First-principles data

- Sr2YbMoO6 (P21/c): r2SCAN+U shifted to the HSE06 gap static refractive index n(0) 2.47, high-frequency dielectric constant ε∞ 6.10, index of refraction at 589 nm 1.93, long-wavelength birefringence 0.229, birefringence at 589 nm 0.400, direct optical absorption onset E_onset at 1 μm⁻¹ 1.35 eV